Computed values

- B1 magnesium oxide, sodium–hydrogen defect pair (Na_{Mg}–H_{i}), charge 0, atom: Na with 1 H at 1.79 Å and 6 O at 2.09 to 2.35 Å, part of the defect: HSE06 ΔSCF on r2SCAN geometries (remark: such values missed their lab check, which had only other elements) Na 1s core-level binding energy shift relative to substitutional Na on the Mg site in charge state -1 0.90 eV